Relaxed structures from a DFT study of vanadium (V, which isn't a vacancy) on Si's site in SiC (F-43m)

They can include metastable forms and reference structures, such as a clean host or a free molecule. Learned potentials proposed many of the starting structures, and made any amorphous part.

A periodic cell (C128Si127V, charge +1), relaxed in r2SCAN:
256
Lattice="-8.7134 8.7134 8.7134 8.7134 -8.7134 8.7134 8.7134 8.7134 -8.7134" pbc="T T T"
C 7.623 7.625 -7.624
Si 8.711 6.537 -6.534
C 7.623 5.447 -5.445
C 5.445 7.625 -5.446
Si 8.711 4.359 -4.354
Si 6.534 6.536 -4.36
C 7.623 3.269 -3.266
C 11.98 3.269 -3.266
C 5.445 5.444 -3.269
C 9.801 5.447 -3.266
C 7.625 7.625 -3.269
C 5.447 9.805 -3.272
C 3.267 11.983 -3.269
Si 8.711 2.179 -2.176
Si 13.069 2.179 -2.176
Si 6.534 4.354 -2.177
Si 10.891 4.358 -2.176
Si 4.337 6.518 -2.195
Si 8.716 6.536 -2.177
Si 6.551 8.732 -2.195
Si 4.375 10.909 -2.195
Si 2.179 13.073 -2.177
C 3.267 1.089 -1.089
C 7.623 1.089 -1.089
C 11.98 1.089 -1.089
C 5.445 3.267 -1.089
C 9.802 3.268 -1.089
C 3.265 5.441 -1.091
C 7.625 5.444 -1.089
C 5.465 7.605 -1.108
C 3.248 9.822 -1.108
C 1.087 11.983 -1.089
Si -0.001 0 0
Si 4.356 0 0
Si 8.713 0 0
Si 13.07 0 0
Si 2.177 2.176 -0.001
Si 6.535 2.176 0.001
Si 10.892 2.178 0.001
Si 4.356 4.349 0
Si 8.717 4.353 0.004
Si 2.161 6.518 -0.019
Si 6.551 6.518 0.019
V 4.356 8.713 0
Si 2.161 10.909 0.019
Si -0.005 13.074 0.004
C 3.267 -1.089 1.089
C 7.623 -1.089 1.089
C 11.98 -1.089 1.089
C 1.089 1.089 1.089
C 5.445 1.089 1.089
C 9.802 1.089 1.089
C 14.159 1.089 1.089
C -1.09 3.268 1.089
C 3.267 3.267 1.089
C 7.625 3.266 1.09
C 11.981 3.267 1.089
C 1.087 5.444 1.089
C 5.447 5.441 1.091
C 9.804 5.445 1.09
C -1.09 7.625 1.089
C 3.248 7.605 1.109
C 7.629 7.622 1.091
C 1.084 9.805 1.091
C 5.465 9.822 1.109
C -1.091 11.982 1.09
C 3.265 11.986 1.091
C 1.087 14.161 1.09
Si 4.355 -2.176 2.179
Si 2.178 0.001 2.178
Si 6.534 -0.001 2.178
Si 10.891 -0.001 2.176
Si 15.248 0.001 2.176
Si 0.001 2.179 2.176
Si 4.357 2.176 2.179
Si 8.714 2.176 2.179
Si 13.07 2.179 2.176
Si 6.54 4.348 2.184
Si 2.179 4.354 2.178
Si 10.894 4.355 2.179
Si -0.004 6.536 2.178
Si 4.375 6.518 2.195
Si 8.721 6.53 2.184
Si 2.161 8.732 2.195
Si 6.551 8.695 2.196
Si -0.009 10.897 2.184
Si 4.337 10.909 2.195
Si 2.172 13.079 2.184
C 3.266 -3.266 3.269
C 1.089 -1.089 3.268
C 5.445 -1.089 3.267
C 9.801 -1.09 3.266
C -1.088 1.09 3.266
C 3.267 1.089 3.267
C 7.624 1.089 3.268
C 11.981 1.089 3.267
C -3.267 3.269 3.266
C 1.09 3.269 3.267
C 5.446 3.266 3.269
C 9.803 3.266 3.269
C -1.089 5.447 3.267
C 3.267 5.444 3.269
C 7.625 5.444 3.269
C -3.268 7.625 3.267
C 1.087 7.625 3.269
C 5.447 7.622 3.273
C -1.091 9.803 3.269
C 3.265 9.805 3.273
C -3.268 11.981 3.268
C 1.087 11.983 3.269
Si 10.886 -2.184 4.349
Si 13.07 0 4.35
Si -2.173 2.184 4.348
Si 4.352 -4.353 4.361
Si 2.177 -2.176 4.359
Si 6.532 -2.179 4.355
Si 0.004 0.004 4.353
Si 4.356 0 4.357
Si 8.709 -0.004 4.353
Si 2.18 2.179 4.355
Si 6.535 2.176 4.359
Si 10.892 2.178 4.354
Si -4.354 4.361 4.353
Si 0.002 4.359 4.355
Si 4.36 4.353 4.361
Si 8.715 4.354 4.359
Si -2.178 6.537 4.355
Si 2.179 6.536 4.36
Si 6.54 6.53 4.365
Si -4.357 8.713 4.357
Si -0.005 8.717 4.361
Si 4.356 8.713 4.364
Si -2.181 10.892 4.359
Si 2.172 10.897 4.365
Si 6.534 10.891 4.36
C 5.445 -3.267 5.446
C 9.8 -3.269 5.444
C 3.267 -1.089 5.446
C 7.622 -1.09 5.445
C 11.978 -1.091 5.441
C 1.09 1.09 5.445
C 5.445 1.089 5.446
C 9.8 1.089 5.444
C -1.088 3.269 5.444
C 3.267 3.268 5.446
C 7.625 3.266 5.447
C -3.267 5.448 5.445
C 1.09 5.447 5.445
C 5.446 5.445 5.448
C 9.803 5.445 5.447
C -5.446 7.624 5.446
C -1.09 7.625 5.446
C 3.267 7.625 5.446
C 7.625 7.623 5.448
C -3.268 9.803 5.446
C 1.087 9.803 5.448
C 5.445 9.802 5.446
Si 6.532 -4.358 6.535
Si 10.886 -4.365 6.53
Si 4.355 -2.178 6.536
Si 8.704 -2.184 6.53
Si 2.18 0.001 6.535
Si 6.532 -0.001 6.535
Si 10.874 -0.019 6.518
Si 0.008 2.184 6.53
Si 4.357 2.178 6.536
Si 8.71 2.178 6.536
Si -2.173 4.365 6.53
Si 2.18 4.358 6.535
Si 6.535 4.355 6.538
Si -4.356 6.537 6.535
Si 0.001 6.537 6.535
Si 4.357 6.535 6.537
Si 8.714 6.534 6.538
Si -6.535 8.713 6.536
Si -2.179 8.714 6.536
Si 2.177 8.714 6.537
Si 6.535 8.713 6.537
Si -4.358 10.89 6.535
C 7.623 -7.625 7.624
C 5.445 -5.446 7.624
C 9.801 -5.448 7.624
C 3.267 -3.267 7.625
C 7.622 -3.269 7.624
C 1.089 -1.089 7.625
C 5.445 -1.089 7.624
C 9.797 -1.091 7.622
C -1.085 1.091 7.622
C 3.267 1.089 7.624
C 7.623 1.089 7.625
C -3.266 3.273 7.622
C 1.09 3.269 7.624
C 5.445 3.267 7.625
C -5.446 5.446 7.625
C -1.088 5.448 7.624
C 3.267 5.446 7.624
C 7.624 5.446 7.625
C -7.624 7.624 7.625
C -3.268 7.624 7.624
C 1.089 7.625 7.624
C 5.445 7.624 7.624
Si 6.534 -6.536 8.713
Si 4.356 -4.357 8.714
Si 8.709 -4.361 8.71
Si 2.18 -2.179 8.714
Si 6.532 -2.179 8.713
Si 0.007 0 8.714
Si 4.356 0 8.714
Si 8.706 0 8.714
Si -2.162 2.195 8.695
Si 2.18 2.179 8.713
Si 6.532 2.179 8.714
Si -4.357 4.364 8.714
Si 0.004 4.361 8.71
Si 4.356 4.357 8.714
Si -6.536 6.537 8.714
Si -2.178 6.537 8.713
Si 2.178 6.536 8.713
Si 6.534 6.536 8.714
C 5.445 -3.267 9.802
C 3.267 -1.089 9.803
C 1.089 1.089 9.803
C 5.445 1.089 9.803
C -1.088 3.269 9.802
C 3.267 3.267 9.802
C -3.268 5.446 9.803
C 1.089 5.446 9.802
C 5.445 5.446 9.803
Si 6.535 -4.355 10.89
Si 4.357 -2.178 10.891
Si 2.18 -0.001 10.892
Si 6.532 0.001 10.892
Si 0.003 2.178 10.891
Si 4.355 2.178 10.891
Si -2.18 4.36 10.891
Si 2.177 4.355 10.89
Si 6.532 4.358 10.893
Si -0.002 6.534 10.89
Si 4.355 6.535 10.89
C 3.267 -3.267 11.981
C 1.09 -1.09 11.983
C -1.088 1.089 11.983
C 3.267 1.089 11.981
C -3.269 3.269 11.983
C 1.088 3.267 11.98
C -1.091 5.445 11.98
C 3.266 5.445 11.979
Si 2.18 -2.179 13.072
Si 0.004 -0.004 13.074
Si 2.177 2.176 13.069
Si -0.003 4.354 13.068
Si 4.352 4.353 13.066
C 1.089 1.089 14.16
C -1.091 3.267 14.158
C 3.266 3.266 14.158
Si -0.002 2.176 15.248

A periodic cell (C128Si127V, net moment 1 μB), relaxed in r2SCAN:
256
Lattice="-8.7134 8.7134 8.7134 8.7134 -8.7134 8.7134 8.7134 8.7134 -8.7134" pbc="T T T"
Si 8.712 6.532 -6.531
C 7.621 5.442 -5.442
C 5.444 11.981 -5.445
Si 4.355 4.357 -4.356
Si 8.713 4.355 -4.355
Si 6.531 6.536 -4.356
C 3.267 3.268 -3.267
C 7.624 3.267 -3.267
C 11.977 3.269 -3.268
C 5.444 5.446 -3.267
C 9.801 5.446 -3.267
C 3.262 7.624 -3.263
C 7.623 7.625 -3.269
C 5.444 9.803 -3.267
C 3.267 11.981 -3.267
Si 4.361 2.181 -2.18
Si 8.712 2.178 -2.178
Si 13.064 2.18 -2.179
Si 2.178 4.358 -2.179
Si 6.536 4.358 -2.179
Si 10.889 4.358 -2.178
Si 4.355 6.536 -2.178
Si 8.712 6.536 -2.179
Si 2.175 8.714 -2.175
Si 6.534 8.714 -2.179
Si 4.356 10.892 -2.177
Si 2.18 13.069 -2.177
C 3.275 1.092 -1.092
C 7.624 1.089 -1.089
C 11.978 1.089 -1.089
C 16.276 1.128 -1.127
C 1.089 3.268 -1.09
C 5.449 3.27 -1.09
C 9.801 3.268 -1.089
C 14.144 3.278 -1.088
C 3.268 5.446 -1.089
C 7.624 5.448 -1.089
C 1.087 7.624 -1.087
C 5.445 7.625 -1.089
C 3.266 9.803 -1.088
C 1.089 11.982 -1.088
V -0.001 0 0.001
Si 4.359 0 0
Si 8.712 0 0.001
Si 13.066 0 0
Si 2.194 2.191 -0.003
Si 6.535 2.179 0
Si 10.889 2.179 0.001
Si 15.231 2.191 0.004
Si -0.001 4.356 0
Si 4.363 4.362 -0.001
Si 8.712 4.358 0.001
Si 13.061 4.362 0.002
Si 2.177 6.534 0
Si 6.536 6.537 0
Si -0.001 8.713 0
Si 4.356 8.713 0
Si 2.177 10.892 0.001
Si -0.001 13.071 0
C 3.275 -1.092 1.093
C 7.624 -1.089 1.09
C 11.978 -1.089 1.09
C 16.276 -1.128 1.128
C 1.149 1.128 1.128
C 5.447 1.089 1.09
C 9.801 1.089 1.09
C 14.15 1.092 1.093
C -1.091 3.268 1.09
C 3.28 3.278 1.089
C 7.624 3.268 1.09
C 11.976 3.27 1.091
C 1.089 5.444 1.089
C 5.449 5.45 1.089
C 9.8 5.448 1.09
C -1.09 7.624 1.088
C 3.266 7.624 1.089
C 7.624 7.626 1.09
C 1.087 9.803 1.088
C 5.445 9.802 1.09
C 3.268 11.981 1.09
C 1.089 14.159 1.091
Si 4.361 -2.181 2.181
Si 8.712 -2.178 2.179
Si 13.064 -2.18 2.18
Si 2.194 -0.004 2.192
Si 6.535 0 2.18
Si 10.889 0 2.18
Si 15.231 0.004 2.192
Si -0.001 2.182 2.182
Si 4.36 2.18 2.18
Si 8.712 2.178 2.179
Si 13.063 2.181 2.181
Si -2.181 4.358 2.18
Si 2.18 4.357 2.178
Si 6.535 4.358 2.179
Si 10.889 4.358 2.18
Si -0.001 6.534 2.178
Si 4.356 6.535 2.178
Si 8.712 6.536 2.18
Si -2.177 8.714 2.176
Si 2.175 8.713 2.176
Si 6.534 8.713 2.18
Si -0.001 10.893 2.178
Si 4.355 10.891 2.179
Si 2.178 13.069 2.18
C 3.267 -3.268 3.268
C 7.624 -3.267 3.268
C 11.977 -3.269 3.269
C 1.089 -1.09 3.268
C 5.449 -1.09 3.27
C 9.801 -1.089 3.269
C 14.144 -1.089 3.278
C -1.091 1.09 3.268
C 3.28 1.089 3.278
C 7.624 1.089 3.269
C 11.976 1.09 3.27
C 1.09 3.271 3.272
C 5.447 3.269 3.269
C 9.801 3.267 3.268
C -1.09 5.446 3.268
C 3.267 5.446 3.268
C 7.623 5.446 3.268
C -3.264 7.624 3.264
C 1.087 7.624 3.266
C 5.444 7.624 3.268
C -1.089 9.803 3.266
C 3.262 9.802 3.264
C 7.622 9.802 3.269
C -3.269 11.981 3.268
C 1.088 11.981 3.268
C 5.444 11.981 3.268
Si 4.355 -4.357 4.357
Si 8.713 -4.355 4.356
Si 2.178 -2.179 4.358
Si 6.536 -2.179 4.359
Si 10.889 -2.178 4.358
Si -0.001 0 4.356
Si 4.363 -0.001 4.363
Si 8.712 0 4.358
Si 13.061 0.001 4.363
Si -2.181 2.179 4.358
Si 2.18 2.178 4.358
Si 6.535 2.178 4.358
Si 10.889 2.179 4.359
Si -4.358 4.357 4.357
Si -0.002 4.358 4.358
Si 4.356 4.357 4.357
Si 8.712 4.355 4.356
Si -2.178 6.535 4.356
Si 2.175 6.534 4.356
Si 6.533 6.534 4.356
Si -4.35 8.714 4.352
Si -0.001 8.713 4.356
Si 4.348 8.712 4.352
Si -2.178 10.892 4.356
Si 2.176 10.892 4.356
Si 6.531 10.891 4.357
C 7.621 -5.442 5.443
C 5.444 -3.267 5.446
C 9.801 -3.268 5.447
C 3.268 -1.089 5.447
C 7.624 -1.09 5.448
C 1.089 1.089 5.445
C 9.8 1.09 5.448
C -1.09 3.267 5.446
C 3.267 3.268 5.447
C 7.623 3.268 5.447
C -3.266 5.445 5.445
C 1.087 5.446 5.447
C 5.444 5.446 5.446
C 9.803 5.442 5.443
C -5.433 7.625 5.436
C -1.09 7.624 5.446
C 3.263 7.623 5.444
C 7.622 7.623 5.446
C -3.265 9.804 5.444
C 1.087 9.803 5.446
C 5.431 9.802 5.436
C 5.449 1.089 5.45
Si 8.712 -6.532 6.532
Si 6.531 -4.356 6.536
Si 4.355 -2.178 6.536
Si 8.712 -2.179 6.537
Si 2.177 0 6.535
Si 6.536 0 6.538
Si -0.001 2.177 6.535
Si 4.356 2.178 6.536
Si 8.712 2.179 6.537
Si -2.178 4.356 6.536
Si 2.175 4.355 6.535
Si 6.533 4.355 6.535
Si -4.353 6.534 6.534
Si -0.001 6.535 6.536
Si 4.35 6.533 6.533
Si 8.712 6.532 6.532
Si -6.52 8.717 6.523
Si -2.178 8.714 6.535
Si 2.176 8.713 6.535
Si 6.517 8.71 6.523
C 3.262 -3.264 7.625
C 7.623 -3.269 7.625
C 1.087 -1.088 7.624
C 5.445 -1.09 7.625
C -1.089 1.088 7.624
C 3.266 1.089 7.624
C 7.624 1.09 7.626
C -3.264 3.264 7.625
C 1.087 3.266 7.624
C 5.444 3.267 7.625
C -5.433 5.435 7.625
C -1.09 5.445 7.625
C 3.263 5.444 7.624
C 7.622 5.445 7.624
C -7.565 7.586 7.587
C -3.267 7.624 7.624
C 1.087 7.624 7.625
C 5.436 7.621 7.622
Si 2.175 -2.176 8.714
Si 6.534 -2.179 8.714
Si -0.001 0 8.714
Si 4.356 0 8.714
Si -2.177 2.176 8.714
Si 2.175 2.176 8.714
Si 6.534 2.179 8.714
Si -4.35 4.351 8.715
Si -0.001 4.355 8.714
Si 4.348 4.351 8.713
Si -6.52 6.522 8.718
Si -2.178 6.534 8.714
Si 2.176 6.534 8.714
Si 6.517 6.522 8.71
C 5.444 -3.267 9.803
C 3.266 -1.089 9.803
C 1.087 1.088 9.804
C 5.445 1.09 9.803
C -1.089 3.266 9.804
C 3.262 3.264 9.803
C 7.623 3.269 9.803
C -3.265 5.444 9.804
C 1.087 5.445 9.803
C 5.431 5.435 9.803
Si 4.356 -2.178 10.892
Si 2.177 0 10.893
Si -0.001 2.177 10.893
Si 4.355 2.178 10.892
Si -2.178 4.355 10.893
Si 2.176 4.356 10.892
Si 6.531 4.356 10.891
C 3.267 -3.268 11.981
C 1.089 -1.089 11.983
C 3.267 1.089 11.981
C 1.088 3.267 11.982
Si 2.18 -2.178 13.07
Si -0.001 0 13.072
Si 2.178 2.179 13.069
C 1.089 1.09 14.159

A periodic cell (C128Si127V, charge -1, net moment 2 μB), relaxed in r2SCAN:
256
Lattice="-8.7134 8.7134 8.7134 8.7134 -8.7134 8.7134 8.7134 8.7134 -8.7134" pbc="T T T"
C 7.549 7.55 -7.55
Si 8.699 6.528 -6.528
Si 6.527 8.7 -6.528
C 7.622 5.428 -5.427
C 5.427 7.623 -5.427
Si 4.353 4.354 -4.354
Si 6.531 6.532 -4.355
Si 8.71 4.35 -4.35
Si 4.349 8.712 -4.35
C 3.265 3.267 -3.266
C 7.624 3.261 -3.261
C 11.976 3.27 -3.269
C 5.442 5.443 -3.263
C 9.801 5.445 -3.266
C 3.26 7.625 -3.261
C 7.623 7.624 -3.268
C 5.444 9.802 -3.266
C 3.269 11.977 -3.269
Si 4.353 2.176 -2.175
Si 8.712 2.176 -2.175
Si 13.068 2.181 -2.181
Si 2.175 4.354 -2.175
Si 6.533 4.355 -2.177
Si 10.889 4.359 -2.178
Si 4.354 6.535 -2.177
Si 8.712 6.536 -2.18
Si 2.174 8.713 -2.175
Si 6.535 8.713 -2.18
Si 4.357 10.891 -2.178
Si 2.18 13.069 -2.181
C 3.267 1.09 -1.089
C 7.623 1.088 -1.087
C 11.981 1.09 -1.089
C 1.089 3.269 -1.089
C 5.446 3.268 -1.088
C 9.802 3.267 -1.088
C 3.267 5.447 -1.088
C 7.624 5.446 -1.089
C 1.086 7.624 -1.087
C 5.445 7.625 -1.089
C 3.266 9.803 -1.088
C 1.088 11.982 -1.089
V -0.001 0 0.001
Si 4.349 0 0.001
Si 8.712 0 0.001
Si 13.075 0 0.001
Si 2.184 2.185 0.014
Si 6.532 2.178 0.001
Si 10.893 2.178 0
Si -0.001 4.35 0.001
Si 4.362 4.363 0.002
Si 8.712 4.357 0.001
Si 2.177 6.533 0.001
Si 6.537 6.538 0.001
Si -0.001 8.713 0.001
Si 4.356 8.713 0.001
Si 2.177 10.894 0
Si -0.001 13.077 0.001
C 3.267 -1.09 1.091
C 7.623 -1.088 1.088
C 11.981 -1.09 1.09
C 5.444 1.09 1.09
C 9.802 1.088 1.088
C 14.157 1.09 1.09
C -1.091 3.269 1.091
C 3.285 3.286 1.091
C 7.623 3.267 1.089
C 11.979 3.268 1.09
C 1.088 5.445 1.09
C 9.801 5.446 1.09
C 5.451 5.452 1.089
C -1.089 7.624 1.088
C 3.266 7.624 1.089
C 7.625 7.626 1.09
C 1.086 9.803 1.088
C 5.445 9.802 1.09
C -1.091 11.982 1.09
C 3.267 11.98 1.09
C 1.089 14.158 1.091
C 1.162 1.163 1.164
Si 4.353 -2.176 2.177
Si 8.712 -2.176 2.176
Si 13.068 -2.182 2.182
Si 2.184 0.013 2.186
Si 6.532 0.001 2.178
Si 10.893 -0.001 2.178
Si 0.012 2.185 2.186
Si 4.357 2.181 2.182
Si 8.712 2.175 2.176
Si 13.072 2.176 2.176
Si -2.177 4.354 2.176
Si 2.18 4.358 2.182
Si 6.535 4.359 2.179
Si 10.891 4.355 2.178
Si -0.001 6.533 2.178
Si 4.357 6.536 2.179
Si 8.713 6.536 2.181
Si -2.177 8.713 2.176
Si 2.174 8.714 2.176
Si 6.534 8.714 2.181
Si -0.002 10.894 2.178
Si 4.354 10.892 2.178
Si -2.183 13.069 2.182
Si 2.175 13.073 2.177
C 3.265 -3.267 3.267
C 7.624 -3.261 3.262
C 11.976 -3.27 3.271
C 1.089 -1.09 3.269
C 5.446 -1.089 3.269
C 9.802 -1.089 3.268
C -1.091 1.09 3.269
C 3.285 1.09 3.286
C 7.623 1.088 3.268
C 11.979 1.089 3.269
C -3.268 3.267 3.267
C 1.089 3.286 3.286
C 5.448 3.27 3.271
C 9.801 3.261 3.262
C -1.09 5.447 3.269
C 3.269 5.449 3.271
C 7.623 5.445 3.267
C -3.263 7.625 3.262
C 1.087 7.624 3.268
C 5.444 7.624 3.267
C -1.09 9.803 3.268
C 3.26 9.802 3.262
C -3.271 11.977 3.271
C 1.088 11.98 3.269
Si 4.353 -4.354 4.355
Si 8.71 -4.35 4.351
Si 2.175 -2.176 4.355
Si 6.533 -2.177 4.355
Si 10.889 -2.179 4.359
Si -0.001 0 4.351
Si 4.362 0.002 4.364
Si 8.712 0 4.357
Si -2.177 2.176 4.355
Si 2.18 2.181 4.358
Si 6.535 2.179 4.359
Si 10.891 2.177 4.355
Si -4.356 4.354 4.355
Si 0.001 4.363 4.364
Si 4.358 4.359 4.36
Si 8.714 4.35 4.351
Si -2.178 6.535 4.355
Si 2.178 6.536 4.359
Si 6.536 6.537 4.36
Si -4.352 8.712 4.351
Si -0.001 8.713 4.357
Si 4.349 8.715 4.351
Si -2.18 10.891 4.359
Si 2.176 10.892 4.355
C 7.622 -5.428 5.428
C 5.442 -3.264 5.444
C 9.801 -3.267 5.446
C 3.267 -1.089 5.447
C 7.624 -1.089 5.447
C 1.088 1.09 5.446
C 9.801 1.089 5.447
C -1.09 3.268 5.447
C 3.269 3.27 5.45
C 7.623 3.266 5.446
C -3.265 5.443 5.444
C 5.446 5.447 5.447
C 9.803 5.428 5.428
C -5.429 7.623 5.428
C -1.091 7.625 5.447
C 3.265 7.624 5.446
C 7.622 7.623 5.445
C -3.268 9.802 5.446
C 1.088 9.802 5.447
C 5.426 9.804 5.428
C 5.451 1.089 5.453
C 1.087 5.452 5.453
Si 8.699 -6.528 6.529
Si 6.531 -4.356 6.532
Si 4.354 -2.177 6.535
Si 8.712 -2.181 6.536
Si 2.177 0.001 6.533
Si 6.537 0 6.538
Si -0.001 2.178 6.533
Si 4.357 2.179 6.537
Si 8.713 2.181 6.536
Si -2.178 4.355 6.535
Si 2.178 4.359 6.537
Si 6.536 4.359 6.538
Si -4.357 6.532 6.532
Si -0.001 6.538 6.538
Si 4.358 6.537 6.538
Si 8.726 6.528 6.529
Si -6.529 8.7 6.529
Si -2.182 8.713 6.536
Si 2.179 8.714 6.536
Si 6.527 8.727 6.529
C 7.549 -7.55 7.551
C 5.426 -5.428 7.623
C 3.26 -3.261 7.625
C 7.623 -3.268 7.624
C 1.086 -1.088 7.624
C 5.445 -1.09 7.625
C -1.089 1.088 7.624
C 3.266 1.089 7.624
C 7.625 1.09 7.626
C -3.263 3.261 7.625
C 1.087 3.267 7.625
C 5.444 3.266 7.625
C -5.429 5.428 7.623
C -1.091 5.446 7.625
C 3.265 5.445 7.625
C 7.622 5.445 7.624
C -7.551 7.55 7.551
C -3.269 7.624 7.624
C 1.089 7.626 7.626
C 5.444 7.623 7.624
Si 6.527 -6.528 8.7
Si 4.349 -4.35 8.712
Si 2.174 -2.176 8.714
Si 6.535 -2.181 8.713
Si -0.001 0 8.714
Si 4.356 0 8.714
Si -2.177 2.176 8.714
Si 2.174 2.176 8.714
Si 6.535 2.181 8.715
Si -4.352 4.35 8.712
Si -0.001 4.357 8.714
Si 4.349 4.35 8.716
Si -6.529 6.528 8.701
Si -2.182 6.536 8.713
Si 2.179 6.536 8.715
Si 6.527 6.528 8.727
C 5.444 -3.267 9.803
C 3.266 -1.089 9.803
C 1.086 1.088 9.804
C 5.445 1.089 9.802
C -1.09 3.267 9.803
C 3.26 3.261 9.803
C -3.268 5.445 9.803
C 1.088 5.446 9.802
C 5.427 5.428 9.804
Si 4.357 -2.179 10.891
Si 2.177 -0.001 10.895
Si -0.002 2.178 10.895
Si 4.354 2.177 10.893
Si -2.18 4.359 10.891
Si 2.176 4.355 10.893
C 3.269 -3.27 11.978
C 1.088 -1.09 11.982
C -1.091 1.09 11.982
C 3.267 1.089 11.98
C -3.271 3.27 11.978
C 1.088 3.268 11.98
Si 2.18 -2.182 13.07
Si -0.001 0 13.077
Si -2.183 2.181 13.07
Si 2.175 2.176 13.073
C 1.089 1.09 14.159
